## aqueous reaction HOOCCOOH + Sn(OH)3(OIn(OH)2(H2O)) → Sn(OH)3(OC(O)(C(O)(OH))) + In(OH)3(H2O), 1 M undissociated species in pure water, implicit solvent only
PBE0-D3(BJ)/SMD//B3LYP-D4 results
remark: checked against only a few measurements
change in Gibbs energy on reaction at 25 °C: -1.7 kJ mol⁻¹

## low-density a-InGaZnO$_4$ model with ρ = 5.24 g·cm⁻³, In atom (neighbours O at 2.02, 2.11, 2.13, 2.15 and 2.18 Å; nearest metal In at 3.10 Å; 4.56 Å from the defect) at interstitial H (charge 0; as H on metal; nearest metals Zn at 1.7 Å, Zn at 2.3 Å, Zn at 2.9 Å, Ga at 3.1 Å and In at 3.4 Å)
DFT-r2SCAN results
remark: a learned potential made the glass; this form is never the stable one in HSE06
s-channel spin population in the atom's projector augmented-wave sphere: 0.001 electrons
n$_p$↑ − n$_p$↓ within the atomic PAW sphere: 0.003 electrons
d component of the site-projected spin magnetisation (PAW sphere): 0.002 electrons

## gas-phase reaction GaMe2(NH2) → GaMe(NH2) + Me
a collision-limit estimate on ωB97M(2)//PBE0-D3(BJ) results
remark: not checked against measurements
maximum possible log10 k∞ at 200 °C, k∞ in s⁻¹: -17.5
maximum possible log10 k∞ at 300 °C, k∞ in s⁻¹: -11.2
maximum possible log10 k∞ at 400 °C, k∞ in s⁻¹: -6.8

## gaseous OCH3, name: methoxy radical
PBE0-D3(BJ)//ωB97X-D3(BJ) results
remark: not checked against measurements
vertical ionization energy: 10.69 eV
AIE (cation rearranges): 7.37 eV
E(neutral) − E(anion) with both at the neutral equilibrium geometry: 1.17 eV
anion vertical detachment energy: 1.49 eV

## polar orthorhombic (Pca21) ZrO$_2$ with Lu on 6.25% of the cation sites and compensating vacancies on 1.56% of the O sites, coherently strained (001) film, -2% biaxial, disorder represented by one Zr$_{30}$Lu$_2$O$_{63}$ quasirandom cell, single ferroelectric domain, 1-axis long, 3-axis parallel to the fluorite-referenced polarization
r2SCAN+rVV10 results
remark: not checked against measurements
piezoelectric coefficient e$_{31}$: -0.45 C m⁻²
piezoelectric coefficient e$_{32}$: -1.89 C m⁻²
piezoelectric coefficient e$_{15}$: 0.02 C m⁻²
piezoelectric coefficient e$_{24}$: 0.84 C m⁻²

## gaseous NF2Br, name: bromodifluoroamine
ωB97X-D3(BJ) results
harmonic wavenumber of normal mode 1 of 6 in order of increasing frequency: 314 1/cm
harmonic wavenumber of normal mode 2 of 6 in order of increasing frequency: 326 1/cm
harmonic wavenumber of normal mode 3 of 6 in order of increasing frequency: 575 1/cm
harmonic wavenumber of normal mode 4 of 6 in order of increasing frequency: 685 1/cm
harmonic wavenumber of normal mode 5 of 6 in order of increasing frequency: 932 1/cm
harmonic wavenumber of normal mode 6 of 6 in order of increasing frequency: 1018 1/cm

## amorphous multicomponent oxide with In, Ga and Zn cations in a mole ratio of 3:1:2, In atom (bonded to 6 O; to 5 O without the defect; 2.71 Å from the defect) at interstitial H (charge +1; as a hydroxyl; nearest metals In at 2.6 Å, In at 2.6 Å, In at 2.7 Å, In at 3.1 Å and In at 3.3 Å)
HSE06 on r2SCAN geometries results
remark: such values missed their lab check, which had only other elements; a learned potential made the glass
C_Q(¹¹⁵In): 153 MHz

## a free-standing (001) film of 6 cation layers cut from monoclinic (P21/c) ZrO2, at -3% biaxial strain, bare
PBEsol on r2SCAN+rVV10 geometries results
remark: not checked against measurements
surface formation energy (mean of both faces, relative to the equally strained crystal): 1.40 J/m2
ΔE vs. unstrained bulk m-phase (P21/c): 437.9 meV per cation
excess energy of the equally strained parent bulk over the zero-strain bulk monoclinic polymorph (P21/c): 69.0 meV per cation
absolute value of the vacuum-level discontinuity across the film: 0.00 eV

## ScPd$_2$Ga (Fm-3m), r2SCAN lattice parameters and atomic positions
PBEsol + Boltzmann transport with a constant mean free path results
remark: not checked against measurements; the lattice has imaginary phonons at 295 K in one or more functionals
Δρ$_⊥$/ρ$_0$ (orbital, averaged over three axes, Bλ = 100 T·nm): 0.94 %
Δρ$_⊥$/ρ$_0$ (orbital, averaged over three axes, Bλ = 1000 T·nm): 28 %
orbital Δρ/ρ (B ∥ I, three-axis average, Bℓ = 100 T nm): 0.32 %
orbital Δρ/ρ (B ∥ I, three-axis average, Bℓ = 1000 T nm): 8.2 %

## oxygen vacancy with 2 incorporated fluorine atoms near the interface of amorphous HfO$_2$ on amorphous In$_3$GaZn$_2$O$_8$, 6.4 Å deep in a-In$_3$GaZn$_2$O$_8$, measured from interface 1
DFT-HSE06 results
remark: one site in one model
total spin moment in charge state 0: 0.00 μB

## monoclinic hafnium dioxide (P2$_1$/c), $\mathrm{Fe_{Hf}}$ center, total magnetization (μB): 6 for q = +2, 5 for q = +1
DD-r2SCAN results
remark: the same atoms are lower as another defect; the spin is unsure; such values missed their lab check
1D effective phonon energy ħΩ, charge +2, +2/+1 CCD: 28 meV
Franck–Condon energy E$_{FC}$ in final charge state +1, from the ground-state geometry of initial charge state +2: 1.30 eV
Huang–Rhys factor on the q = +1 potential energy surface, starting from the q = +2 structure: 37
1D effective phonon energy ħΩ, charge +1, +2/+1 CCD: 30 meV
emission linewidth at 0 K for electron capture by the +2 charge state: 0.54 eV

## ligand substitution in water ([Au(H$_2$O)$_2$]⁺ + CH$_4$N$_2$S ⇄ [Au(CH$_4$N$_2$S)(H$_2$O)]⁺ + H$_2$O), ligand, in any protonation state: thiourea
PBE0-D3(BJ)/SMD//B3LYP-D4 with no outer waters results
remark: the same calculation in ωB97M-V/SMD missed its lab check; the method's mean absolute error on like measurements is 8.8 log units
log10 of the association constant at 25 °C: 20.2